Calculated properties

Formula & Space group & Case & Functional & Isomer shift against Ru metal (Ru) [mm/s] & Quadrupole coupling (Ru) [mm/s] & Field gradient Vzz (Ru) [×10²¹ V/m²] & Field gradient's asymmetry (Ru) \\
\hline
monoclinic Sc2RuGeSi & C2/m & 99Ru Mössbauer spectrum & r²SCAN & -0.23 & 0.29 & 3.75 & 0.42 \\
triclinic Ru(HF2)F4 & P-1 & 99Ru Mössbauer spectrum & r²SCAN+rVV10 & -0.01 & 1.46 & 18.8 & 0.02 \\
hexagonal Mg4RuIrGe2 & P-6m2 & 99Ru Mössbauer spectrum & r²SCAN & -0.30 & -0.59 & -7.60 & 0.00 \\
trigonal RaFeRuO6 & P312 & 99Ru Mössbauer spectrum & r²SCAN & 0.11 & 0.29 & 3.75 & 0.00 \\